First-principles data

Sr2Pt2In (space group C2/c), (010) surface, 5.9 Å film by r2SCAN -> work function φ 2.92 eV
cubic ScCo(1 1 0) surface (space group Pm-3m), 13.0 Å film by r2SCAN+rVV10 -> work function φ 4.17 eV
monoclinic Sr5Ca2(0 0 1) surface (space group C2/c), 15.9 Å film by v2-sregTM -> work function φ 2.64 eV
tetragonal Mg2Sn5(1 0 0) surface (space group P4/mbm), 10.4 Å film by EV93 -> work function φ 3.54 eV
orthorhombic TiCoSn(1 0 0) surface (space group Pnma), 12.4 Å film by r2SCAN+rVV10 -> work function φ 4.21 eV
Sc2Ni6Si, (100) film, about 8 Å thick (on the ordered crystal's own axes) by HSE06 -> work function φ 3.85 eV
ZrNi2Si, film with its surfaces parallel to the (10-10) planes, about 10 Å thick (on the ordered crystal's own axes), with Pd for the outermost Ni by N12 -> work function φ 3.38 eV
hexagonal BaIrO3(10-10) surface (space group P63mc), 19.8 Å film by PBEsol -> work function φ 2.89 eV
orthorhombic LaAlGe2(0 0 1) surface (space group Cmcm), 11.8 Å film by PBEsol -> work function φ 3.69 eV
orthorhombic Ru4Ni(0 1 0) surface (space group Immm), 3.7 Å film by HSE06 -> work function φ 4.78 eV
MgRuO4, film with its surfaces parallel to the (001) planes, about 10 Å thick (on the ordered crystal's own axes) by r2SCAN -> work function φ 5.94 eV
Fe7Co (space group I4/mmm), (100) surface, 5.9 Å film by PBEsol -> work function φ 4.99 eV
hexagonal Zr3Pt2AuAl3(10-10) surface (space group P-62m), 17.7 Å film by LDA -> work function φ 3.44 eV
cubic Li2MgIn(1 1 0) surface (space group Fm-3m), 14.1 Å film by r2SCAN+SOC -> work function φ 3.79 eV
La3Si2C2 (space group I4/mmm), (100) surface, 9.5 Å film by vdW-DF3-opt1 -> work function φ 3.43 eV
tetragonal TaNb4CN4(1 1 0) surface (space group I4mm), 4.4 Å film by HSE06 (remark: doubtful: the k-mesh, or the interpolation on it, may be too coarse) -> work function φ 2.82 eV